Computed values

Within HSE06, Mn<sub>Au</sub><sup>0</sup> (14-fold site) in Au<sub>3</sub>Mn<sub>2</sub> (Fmmm) (30-atom simulation cell, Mn-rich chemical potentials) (remark: doubtful: it includes the strain energy of another functional's geometry) is found to have a ΔE<sub>f</sub> of -0.2 eV.
BiSeCl (Pnma) was studied in vdW-DF-C09, where its calculated band gap equals 1.5 eV.
Within r2SCAN+rVV10+SOC, the (11-20) surface plane of KLi2LuSb2 (P-3m1) (film thickness 4.6 Å) (remark: doubtful: it includes the strain energy of another functional's geometry) is found to have a surface energy σ of 0.6 J/m².
Within WC, Pt<sub>V</sub> in body-centered cubic V (doped with 12.5% platinum) is found to have a near-Fermi-level density of states (DOS, window half-width ≈ 0.4 eV) of 1.163 states/eV per atom.
NbMo2 (I4/mmm) was studied in PET-OMat-S (machine-learned potential), where its lowest optical phonon frequency at Γ (imaginary shown as negative) equals 185.0 cm^-1.
The (1 1 0) surface of Pd<sub>5</sub>V<sub>2</sub> (C2/c) (film 8.7 angstroms in thickness) was studied in HISS, where its near-Fermi-level density of states (DOS, window half-width ≈ 0.2 eV) equals 0.264 states/eV per atom, its spin polarisation near the Fermi level equals 8.11 % and its maximum site-projected spin moment equals 2.486 μB.
Within r²SCAN, Mg2LaInSi (I4mm) is found to have a cell volume per atom of 24 Å^3/atom.
An ultrathin sheet of GaInSTe (R3m) (3 monolayers) was studied in r2SCAN+D3(BJ), where its electron effective mass equals 0.20 m₀.
Within DD-RSH-CAM, a neutral In-on-Al antisite in Li2InAlSe4 (I-42m) (40-atom cell) is found to have a calculated max. energy gap near E<sub>F</sub> of 3.127 eV and a calculated gap between the highest occupied and lowest unoccupied levels of 3.127 eV.
Au substituting for Ni in NiCo2Ge2 (P-6m2) (1 in 6) was studied in PET-OMat-S (machine-learned potential) (remark: not the ground state), where its substitutional energy equals 2.1 eV.
Within r²SCAN, V<sub>Au</sub><sup>0</sup> (9-fold site) in AlAu<sub>2</sub> (Cmc2<sub>1</sub>) (36-atom supercell) is found to have an average outward breathing displacement of the defect's nearest neighbours of -0.168 Å and a largest atomic shift in the host crystal of 0.519 Å.
Within PBEsol, MgLaNi2Ga2 (P-3m1) (remark: without LO-TO splitting) is found to have a highest-frequency Γ mode without LO–TO splitting of 306 cm^-1.